As measured, Al2O3 (α, R-3c) has a band gap of 8.7 eV (single crystal). PBE0 gives Rh2O3(II)-type alumina a calculated minimum direct band gap of 8.299 eV.
BEEF-vdW gives CuAg3Mo2Te8 [F222] (remark: doubtful: the gap is so narrow that the bands may be crossed or inverted) a calculated minimum direct band gap of 0.173 eV.
DSH predicts that ScIn3AlN5 [Imm2] (under biaxial strain of +3% in the (001) plane) has a calculated minimum direct band gap of 1.830 eV.
HSE06 predicts that Lu2Cu2SrPbS6 [Amm2] (ε_[100] = -0.75%, uniaxial) has a calculated minimum direct band gap of 2.698 eV, a hole effective mass (harmonic mean over directions) of 2.100 m_0, a total energy per atom referenced to zero strain of 0.376 meV per atom and a uniaxial stress (tension positive) of -0.768 GPa.